Computed values

With r2SCAN meta-GGA, we obtain for AgF5Pd [Immm] a volume of 15 Å³/atom.
Calculations on InLaMo2O8 [P-3m1] with r2SCAN+U yield a field gradient Vzz (La) of -12.8 ×10²¹ V/m², a field gradient's asymmetry (La) of 0.00, a quadrupole coupling size (La) of 63.6 MHz, a highest NQR line (La) of 13.6 MHz, a field gradient Vzz (In) of -4.49 ×10²¹ V/m² and a field gradient's asymmetry (In) of 0.00.
Calculations on Cl2F4Na2Pt [C2/m] with r2SCAN + spin-orbit coupling yield a valence spin splitting of 0.00 meV, a valence spin splitting coefficient α of 0.00 eV Å, a conduction spin splitting of 0.00 meV and a conduction spin splitting coefficient α of 0.00 eV Å.
With r2SCAN meta-GGA, we obtain for CuH2Rb [Fd-3m] an energy above hull of 58 meV/atom, a cohesive energy of 2.46 eV/atom and a density of 4.29 g/cm³.